Calculated properties

K6Mg3As4S13 [R3c, rhombohedral], (11-20)-oriented surface
functional: DFT-r2SCAN
specific surface energy: 0.52 J/m^2

Hf27N26 [Fm-3m, cubic]
functional: r2SCAN, for the best-conducting or the mean polarisation
remark: above a zero of ε1 at 3.53 eV that is too damped to count
lowest plasmon energy for the most conductive or the average polarisation: 16.66 eV

ordered HfTe0.5Se0.5 [P-6m2, hexagonal]
functional: r2SCAN+rVV10
B0: 125 GPa

BeAl2O4 [Pnma, orthorhombic], temperature: 300, grain: 20
functional: DFT-HSE06
lattice contribution to the thermal conductivity at 300 K, maximum over all directions (Boltzmann transport, HSE06): 34.78 W m-1 K-1
average isotopically pure lattice thermal conductivity at 300 K (BTE, HSE06): 28.83 W m-1 K-1
τ_4ph⁻¹/τ_tot⁻¹ for heat-carrying phonons at T = 300 K (HSE06, Boltzmann equation): 2.8 %
phonon mean free path at 50% cumulative lattice thermal conductivity at 300 K (BTE, HSE06): 46.9 nm
a-axis lattice thermal conductivity at 300 K (BTE, HSE06): 20.63 W m-1 K-1
lattice thermal conductivity κb at 300 K from HSE06 BTE calculations: 30.58 W m-1 K-1
experimental value: thermal conductivity = 0.23 W/(cm K) (olivine, single crystal)

ordered RuGe0.4375Si0.5625 [R3, rhombohedral], temperature: 600, bands: hse06, doping: 19
functional: Boltzmann transport at a constant relaxation time (r2SCAN's bands fitted to HSE06's, with spin-orbit coupling)
thermopower at n = 10¹⁹ cm⁻³ and T = 600 K within the constant scattering time approximation: -409 μV/K
electron conductivity effective mass at 600 K and a carrier concentration of 10¹⁹ cm⁻³: 2.71 m_0
Fermi surface complexity factor at an electron concentration of 10¹⁹ cm⁻³ and 600 K: 3.6
peak thermoelectric power factor (PF) for electrons at 600 K with a constant relaxation time of 10 fs: 53.6 μW/(cm K²)
maximum n-type power factor along the best axis at 600 K (τ = 10 fs): 55.2 μW/(cm K²)
ratio of the maximum n-type power factor along the best axis to the worst-axis power factor at the same carrier concentration and 600 K: 1.0

FeNi2Pt [Cmcm, orthorhombic], (001)-oriented surface
functional: DFT-r2SCAN
specific surface energy: 1.99 J/m^2

Cs2BaHgSiTe5 [Pnma]
functional: DFT-r2SCAN
volume per atom: 41.1 Å^3/atom

La5Sn3O [I4/mcm, tetragonal]
functional: r2SCAN+rVV10
D_calc: 6.49 g/cm³
formation energy with respect to competing phases: -17 meV per atom
cohesive energy: 5.27 eV/atom
electronic DOS g(EF): 0.49 per eV per atom

Ni2RhIr2 [Immm, orthorhombic], (001)-oriented surface
functional: DFT-r2SCAN
specific surface energy: 2.51 J/m^2

Sc3Rh4Sb3 [Imm2, orthorhombic]
functional: DFT-r2SCAN
volume per atom: 18.9 Å^3/atom

Th2SBr2 [R-3m, rhombohedral]
functional: r2SCAN+rVV10
hyperbolic bandwidth: 0.78 eV
chroma: 17
lightness in CIE L*a*b* colour space: 65
a* value: 17
color coordinate b*: 3
smallest eigenvalue of the plasma frequency tensor: 0.27 eV

BaHfSe3 [P63/mmc], (11-20) surface
functional: r2SCAN+rVV10
specific surface energy: 0.45 J/m^2

AlBO3 [P21/c]
functional: MPB, on r2SCAN with the gap of HSE06
shortest wavelength with anomalous dispersion in a waveguide: 455 nm

K2TlP7 [Cc, monoclinic], (11-1)-oriented surface
functional: r2SCAN+rVV10
specific surface energy: 0.23 J/m^2

Sr3Ti3O8 [Pmmm, orthorhombic], double counting: following, bands: r2scan, kelvin: 600, wavelength: 633
functional: r2SCAN+DMFT at 600 K with no U on the anions, paramagnetic
energy of the lowest-lying plasmon mode within DMFT (polarisation-averaged or polarised along the best-conducting direction): 1.95 eV

Al2GeTe [P-4m2], temperature: 300
functional: Boltzmann equation in PET-MAD, on a structure that the potential relaxed and DFT didn't
isotropic average of the lattice thermal conductivity κl at 300 K from MLP-based BTE calculations: 31.21 W m-1 K-1
κL along the highest-κL direction (BTE, MLIP, 300 K): 31.50 W m-1 K-1
smallest eigenvalue of κ_lat (ML potential, phonon BTE, T = 300 K): 30.64 W m-1 K-1
ratio of maximum to minimum directional lattice thermal conductivity at 300 K from the Boltzmann transport equation with a machine learning interatomic potential: 1.03
average isotopically pure lattice thermal conductivity at 300 K (BTE, machine-learning potential): 33.56 W m-1 K-1
average phonon broadening relative to mode frequency at 300 K from the BTE with a machine-learning force field: 0.56 %

YSiHBrF3 [Cmcm, orthorhombic]
functional: DFT-r2SCAN
formation energy from the elements: -2.66 eV/atom

Mg4B6O13 [I-43m, cubic]
functional: DFT-HSE06
calculated minimum direct energy gap: 6.96 eV

CaFe2O4-type BaGd2O4
functional: DFT-HSE06
calculated minimum direct energy gap: 4.68 eV
calculated Eg (with SOC): 4.66 eV

KAcS2 [R-3m]
functional: G₀W₀@r2SCAN, before the exciton
calculated G₀W₀ quasiparticle gap (excitonic effects neglected): 4.51 eV

ordered In0.8Ga0.2N [Cmc21, orthorhombic], (010)-oriented surface
functional: r2SCAN+rVV10
valence band maximum below the vacuum level: 5.36 eV

NaLiCa4Sb2O2 [Pmm2, orthorhombic], (012)-oriented surface
functional: r2SCAN+rVV10
remark: may be polar
specific surface energy: 0.90 J/m^2

Mg2SnO4 [Pbam, orthorhombic], temperature: 300
functional: DFT-HSE06
lattice contribution to the thermal conductivity at 300 K, maximum over all directions (Boltzmann transport, HSE06): 12.08 W m-1 K-1
average isotopically pure lattice thermal conductivity at 300 K (BTE, HSE06): 9.78 W m-1 K-1
τ_4ph⁻¹/τ_tot⁻¹ for heat-carrying phonons at T = 300 K (HSE06, Boltzmann equation): 7.8 %
phonon mean free path at 50% cumulative lattice thermal conductivity at 300 K (BTE, HSE06): 22.1 nm
a-axis lattice thermal conductivity at 300 K (BTE, HSE06): 8.46 W m-1 K-1
lattice thermal conductivity κb at 300 K from HSE06 BTE calculations: 8.28 W m-1 K-1

MnPtO4 [P21212, orthorhombic], double counting: following, bands: pbesol, kelvin: 600, wavelength: 633
functional: PBEsol+DMFT at 600 K with no U on the anions
calculated paramagnetic bandgap Eg in the dynamical mean-field theory optics calculation: 0.6 eV
633 nm optical reflectivity within DMFT: 33 %
α(633 nm) from DMFT: 19.0 per μm
E(α = 5 μm⁻¹) in DMFT (insulator): 1.1 eV
solar-weighted absorptance of the 200-nm-thick insulator film from dynamical mean-field theory: 83 %

Rb2CdZn2GeTe6 [C2/c, monoclinic], (11-3)-oriented surface
functional: DFT-r2SCAN
remark: perhaps lowered by a distortion
specific surface energy: 0.29 J/m^2

Cu2AlBSe4 [I-4, tetragonal]
functional: DFT-r2SCAN
magnetization M: 0.00 Bohr magnetons per atom

Cs5Ta2Nb3O10F10 [Cm, monoclinic]
functional: r2SCAN, for one domain at 0 K
magnitude of the longitudinal piezoelectric coefficient d33 along c: 10.9 pC/N

As2Se2O7 [Imm2, orthorhombic], (100)-oriented surface
functional: r2SCAN+rVV10
valence band maximum below the vacuum level: 5.64 eV

Ti5Re8Cu [P4/mmm]
functional: r2SCAN, with independent particles
imaginary part of the film's refractive index at 365 nm: 3.51
film refractive index at 365 nm: 4.04

AgCuB2Se4 [I-4], temperature: 900, carriers: electrons, doping: 19
functional: r2SCAN's bands with HSE06's correction to the gap (with spin-orbit coupling)
calculated Eg (with SOC): 2.60 eV

Cs4Te2Se3S [Pm, monoclinic]
functional: DD-RSH-CAM with spin-orbit coupling
calculated band gap Eg: 2.44 eV

Rb3C6F2 [P-3m1, trigonal]
functional: r2SCAN, from the optical spectrum
free-carrier plasma energy: 3.29 eV